reaction Cu(hfac)2* → Cu(hfac)* + hfac* on Al/Cu-terminated η2-CuAl(001) (axes b < c < a), hfac: hexafluoroacetylacetonate by rev-vdW-DF2 (remark: it probably has a faster way to split; an earlier saddle may be higher) -> transition-state Cu–O bond length for the bond being broken 3.65 Å, imaginary frequency of the transition state (magnitude, rigid slab) 21 cm⁻¹, net charge on the adsorbate at the saddle point (Bader partitioning) -3.41 e, zero-point energy contribution to the forward activation barrier -0.02 eV